Computed values

1. MgCdZnS3 (P63mc): PET-OMAD-S (machine-learned potential) elastic constant C44 16.74 GPa, Poisson's ratio (Hill average) 0.351, longitudinal speed of sound in a polycrystal 4.895 km/s, transverse speed of sound in a polycrystal 2.343 km/s, elastic Debye temperature 279.5 K
2. Zr₃C₂S (No. 194): MACE-MPA-0 (machine-learned potential) elastic constant C44 139.2 GPa, Poisson's ratio (Hill average) 0.225, longitudinal speed of sound in a polycrystal 7.755 km/s, transverse speed of sound in a polycrystal 4.617 km/s, elastic Debye temperature 622.5 K
3. Nb₂Ta₂CN₃ (No. 156): PET-MAD-S 1.6 (machine-learned potential) elastic constant C44 196.8 GPa, Poisson's ratio (Hill average) 0.209, longitudinal speed of sound in a polycrystal 6.798 km/s, transverse speed of sound in a polycrystal 4.125 km/s, elastic Debye temperature 609.0 K
4. Al₆N₅As (No. 157): SevenNet-0+D3(BJ) (machine-learned potential) elastic constant C44 59.25 GPa, Poisson's ratio (Hill average) 0.324, longitudinal speed of sound in a polycrystal 8.500 km/s, transverse speed of sound in a polycrystal 4.335 km/s, elastic Debye temperature 632.5 K
5. ordered Cd₀.₂₅Hg₀.₇₅Se₀.₇₅Te₀.₂₅ (No. 160): vdW-DF2 elastic constant C44 7.19 GPa, Poisson's ratio (Hill average) 0.382, longitudinal speed of sound in a polycrystal 2.643 km/s, transverse speed of sound in a polycrystal 1.156 km/s, elastic Debye temperature 119.0 K
6. ordered Ga₀.₅Al₀.₅As₀.₅Sb₀.₅ (No. 156): PET-MAD-S 1.6 (machine-learned potential) elastic constant C44 31.49 GPa, Poisson's ratio (Hill average) 0.251, Vickers hardness (empirical estimate) 5.247 GPa, longitudinal speed of sound in a polycrystal 4.719 km/s, transverse speed of sound in a polycrystal 2.720 km/s, elastic Debye temperature 303.8 K
7. RbCaSbBr₆ (No. 149): MACE-MPA-0+D3(BJ) (machine-learned potential) elastic constant C44 5.47 GPa, Poisson's ratio (Hill average) 0.328, longitudinal speed of sound in a polycrystal 2.272 km/s, transverse speed of sound in a polycrystal 1.148 km/s, elastic Debye temperature 113.9 K
8. BaCaAs2 (P-6m2): DFT (LDA) elastic constant C44 31.55 GPa, Poisson's ratio (Hill average) 0.267, longitudinal speed of sound in a polycrystal 4.202 km/s, transverse speed of sound in a polycrystal 2.369 km/s, elastic Debye temperature 254.3 K